Within r2SCAN shifted to the HSE06 gap, AcBiO4 (I41/a) is found to have a refractive index at 589 nm (across c) of 2.26 and a refractive index at 589 nm (along c) of 2.23.
Within r2SCAN+rVV10 shifted to the HSE06 gap, C6H3N3O2S (P21/c) is found to have a refractive index at 589 nm (at 41° from a) of 1.95, a refractive index at 589 nm (along b) of 2.22 and a refractive index at 589 nm (at 48° from c) of 2.42.
Rb2TlNbCl6 (I4/m) was studied in r2SCAN+rVV10 shifted to the HSE06 gap, where its refractive index at 589 nm (across c) equals 1.84 and its refractive index at 589 nm (along c) equals 1.79.
Within r2SCAN shifted to the HSE06 gap, Gd4VO4Se4 (C2/m) is found to have a refractive index at 589 nm (nearly perpendicular to the ab plane) of 2.55, a refractive index at 589 nm (at 6° from a) of 2.80 and a refractive index at 589 nm (along b) of 3.10.